Formula; Space group; Theory; Result
ordered YGaI2.5Cl1.5; P1, no. 1; rVV10; Cl–neighbour distance averaged over the 3 closest atoms 2.896 Å
GaYI2Cl2; P-1, no. 2; rVV10; Cl–neighbour distance averaged over the 3 closest atoms 2.862 Å
Ta2ZnCl6; C2/m; r2SCAN+D3(BJ); Cl–neighbour distance averaged over the 3 closest atoms 2.507 Å
ordered CsUO3Br0.5Cl0.5; Pm, no. 6; r²SCAN; "Cl–neighbour distance averaged over the 3 closest atoms 2.990 Å; Br–neighbour distance averaged over the 3 closest atoms 3.113 Å"